DFT results

compound	system	theory	remark	result
anatase TiO$_2$ supercell of 16 formula units with 1 Al substituting for Ti and 1 Cl for O	most stable of the configurations tested, unstressed, P1 space group	r2SCAN+rVV10	not checked against measurements	share of O in the valence band edge 0.97; share of Ti in the conduction band edge 0.97
TiO$_2$ with a rutile-type crystal structure	film orientation: (101), biaxial strain: -2%, SG: P21/c	r2SCAN+rVV10	not checked against measurements	share of O in the valence band edge 0.98; share of Ti in the conduction band edge 0.96
rutile-type TiO$_2$ with 2 Al and 2 Sb substituted on the Ti sublattice per 8-formula-unit cell	lowest arrangement found, stress-free, space group Cmmm	r2SCAN+rVV10	not checked against measurements	share of O in the valence band edge 0.99; share of Ti in the conduction band edge 0.75; share of O in the conduction band edge 0.13; share of Sb in the conduction band edge 0.10
Ruddlesden-Popper form of Sr$_2$HfO$_4$	film orientation: (001), biaxial strain: +2%, SG: P42/ncm	r2SCAN+rVV10	not checked against measurements	share of O in the valence band edge 0.93; share of Sr in the valence band edge 0.05; share of Hf in the conduction band edge 0.80; share of Sr in the conduction band edge 0.17
anatase-type TiO$_2$–SiO$_2$ superlattice with (001) stacking	2/2 cation-plane stacking, zero stress, P21/m symmetry	r2SCAN+rVV10	not checked against measurements	share of O in the valence band edge 0.94; share of Ti in the valence band edge 0.06; share of Ti in the conduction band edge 0.98
rutile TiO2	(001) film strained 25% of the way to the lattice of WO2, space group I-4	r2SCAN+rVV10	not checked against measurements; its symmetry isn't settled	share of O in the valence band edge 0.95; share of Ti in the valence band edge 0.05; share of Ti in the conduction band edge 0.96
anatase TiO$_2$ supercell of 16 formula units with 1 La substituting for Ti and 1 F for O	cell relaxed to zero stress, most favorable configuration found, in space group Pm	r2SCAN+rVV10	not checked against measurements	share of O in the valence band edge 0.93; share of Ti in the valence band edge 0.05; share of Ti in the conduction band edge 0.98
rock-salt MgO with 1 Be for Mg in 16 formula units	(001) film at +2% biaxial strain, space group Cm	r2SCAN+rVV10	not checked against measurements	share of O in the valence band edge 0.98; share of O in the conduction band edge 0.50; share of Mg in the conduction band edge 0.44; share of Be in the conduction band edge 0.06
(Ta, N) co-substituted perovskite CaTiO$_3$ (1 Ta on Ti sites and 1 N on O sites per 8 formula units)	most stable of the configurations tested, unstressed, P1 space group	r2SCAN+rVV10	not checked against measurements	share of O in the valence band edge 0.48; share of N in the valence band edge 0.38; share of Ta in the valence band edge 0.06; share of Ti in the valence band edge 0.05; share of Ti in the conduction band edge 0.93; share of O in the conduction band edge 0.05
anatase-type TiO$_2$ containing 2 interstitial H and 2 Ti-site Ga for every 8 formula units	most stable of the configurations tested, unstressed, P21 space group	r2SCAN+rVV10	not checked against measurements	share of O in the valence band edge 0.97; share of Ti in the conduction band edge 0.98
anatase TiO2 with 2 B for Ti and 1 O vacancy in 12 formula units	lowest arrangement found, stress-free, space group P1	r2SCAN+rVV10	not checked against measurements	share of O in the valence band edge 0.95; share of Ti in the valence band edge 0.05; share of Ti in the conduction band edge 0.93; share of O in the conduction band edge 0.06
TiO$_2$ with a rutile-type crystal structure	(111)-oriented film, in-plane lattice parameters fixed to those of SnO$_2$, space group Cc (No. 9)	r2SCAN+rVV10	not checked against measurements	share of O in the valence band edge 0.96; share of Ti in the conduction band edge 0.95; share of O in the conduction band edge 0.05
perovskite CaZrO3	(111) film at -2% biaxial strain, space group P21/c	r2SCAN+rVV10	not checked against measurements	share of O in the valence band edge 0.96; share of Zr in the conduction band edge 0.85; share of O in the conduction band edge 0.08; share of Ca in the conduction band edge 0.07
anatase TiO$_2$ with 1 Ti replaced by Mg plus 1 Mg interstitial per 8 f.u.	most stable of the configurations tested, unstressed, P1 space group	r2SCAN+rVV10	not checked against measurements	share of O in the valence band edge 0.96; share of Ti in the conduction band edge 0.94; share of O in the conduction band edge 0.06
perovskite SrTiO3 with 4 Ca for Sr in 8 formula units	one quasi-random cell, (110) film clamped to the lattice of SrRuO3, space group P1	r2SCAN+rVV10	not checked against measurements; functionals give different space groups; for one orientation of the dopants	share of O in the valence band edge 0.98; share of Ti in the conduction band edge 0.94
oxygen-deficient Al-doped rutile TiO$_2$ (2 Ti-site Al and 1 O vacancy in 16 f.u.)	most stable configuration found, (110)-oriented film coherently strained on RuO$_2$, Cm symmetry	r2SCAN+rVV10	not checked against measurements; the rutile cell can't hold a distortion that may lower it; for one orientation of the dopants	share of O in the valence band edge 0.99; share of Ti in the conduction band edge 0.93; share of O in the conduction band edge 0.06
anatase TiO$_2$ with 1 Ti replaced by Mg plus 1 Mg interstitial per 16 f.u.	lowest-energy atomic arrangement found, Pmm2 after optimization at zero stress	r2SCAN+rVV10	not checked against measurements	share of O in the valence band edge 0.97; share of Ti in the conduction band edge 0.96
anatase TiO$_2$ supercell of 8 formula units with 2 La substituting for Ti and 2 Cl for O	energetically most favorable arrangement found, stress-free cell (P$\bar{1}$)	r2SCAN+rVV10	not checked against measurements; the anatase cell is probably only metastable; the anatase cell is partly reconstructed	share of O in the valence band edge 0.90; share of Ti in the valence band edge 0.06; share of Ti in the conduction band edge 0.93; share of O in the conduction band edge 0.06
rutile TiO2	(101) film strained 25% of the way to the lattice of IrO2, space group P21/c	r2SCAN+rVV10	not checked against measurements	share of O in the valence band edge 0.97; share of Ti in the conduction band edge 0.96
rutile TiO2	(100) film strained 25% of the way to the lattice of RhO2, space group Pnnm	r2SCAN+rVV10	not checked against measurements	share of O in the valence band edge 0.98; share of Ti in the conduction band edge 0.97
anatase TiO2 with 4 Te for Ti in 8 formula units	one quasi-random cell, stress-free, space group P1	r2SCAN+rVV10	not checked against measurements; the anatase cell is partly reconstructed; functionals give different forms of the anatase cell	share of O in the valence band edge 0.87; share of Te in the valence band edge 0.11; share of Ti in the conduction band edge 0.93; share of O in the conduction band edge 0.06
Ruddlesden-Popper form of Sr$_3$Ti$_2$O$_7$	space group I4/mmm, zero stress	r2SCAN+rVV10	not checked against measurements	share of O in the valence band edge 0.98; share of Ti in the conduction band edge 0.94
perovskite-structured SrTiO$_3$	+2% biaxially strained (110) film, Cc structure	r2SCAN+rVV10	not checked against measurements	share of O in the valence band edge 0.98; share of Ti in the conduction band edge 0.92; share of O in the conduction band edge 0.05
(Y, Al) co-substituted perovskite CaTiO$_3$ (4 Y on Ca sites and 4 Al on Ti sites per 8 formula units)	single SQS, zero stress, space group P1	r2SCAN+rVV10	not checked against measurements	share of O in the valence band edge 0.93; share of Ti in the conduction band edge 0.88; share of O in the conduction band edge 0.10
Ruddlesden-Popper Sr$_3$Ti$_2$O$_7$ with 2 Ti replaced by Sn per 2 formula units	energetically most favorable arrangement found, stress-free cell (P21/m)	r2SCAN+rVV10	not checked against measurements	share of O in the valence band edge 0.97; share of Ti in the conduction band edge 0.87; share of O in the conduction band edge 0.07
a (100) superlattice of rutile TiO2 and SiO2	3 and 1 cation planes in turn, stress-free, space group P2/m	r2SCAN+rVV10	not checked against measurements	share of O in the valence band edge 0.99; share of Ti in the conduction band edge 0.91; share of O in the conduction band edge 0.07
rutile TiO2 with 2 In for Ti and 1 Mo for Ti in 8 formula units	lowest arrangement found, stress-free, space group Imm2	r2SCAN+rVV10	not checked against measurements	share of O in the valence band edge 0.98; share of Mo in the conduction band edge 0.42; share of Ti in the conduction band edge 0.40; share of O in the conduction band edge 0.18
perovskite CaTiO3 with 1 Ga for Ti and 1 Nb for Ti in 8 formula units	lowest arrangement found, stress-free, space group P1	r2SCAN+rVV10	not checked against measurements	share of O in the valence band edge 0.94; share of Ti in the conduction band edge 0.75; share of Nb in the conduction band edge 0.18; share of O in the conduction band edge 0.05
a (001) superlattice of rock-salt MgO and CaO	3 and 1 cation planes in turn, stress-free, space group P4/mmm	r2SCAN+rVV10	not checked against measurements	share of O in the valence band edge 0.97; share of Mg in the conduction band edge 0.45; share of O in the conduction band edge 0.43; share of Ca in the conduction band edge 0.12
perovskite SrHfO$_3$ with 2 Ga substituting for Hf and 1 O vacancy per 8 formula units	lowest arrangement found, stress-free, space group Amm2	r2SCAN+rVV10	not checked against measurements	share of O in the valence band edge 0.97; share of O in the conduction band edge 0.32; share of Ga in the conduction band edge 0.27; share of Hf in the conduction band edge 0.26; share of Sr in the conduction band edge 0.15
oxygen-deficient Dy-doped rutile TiO$_2$ (2 Ti-site Dy and 1 O vacancy in 8 f.u.)	lowest-energy config. found, stress = 0, s.g. Imm2	r2SCAN+rVV10	not checked against measurements; 4f levels left out	share of O in the valence band edge 0.99; share of Ti in the conduction band edge 0.93; share of O in the conduction band edge 0.06
perovskite-structured BaSnO$_3$	film orientation: (001), biaxial strain: +1%, SG: P4/mmm	r2SCAN+rVV10	not checked against measurements	share of O in the valence band edge 0.99; share of Sn in the conduction band edge 0.71; share of O in the conduction band edge 0.29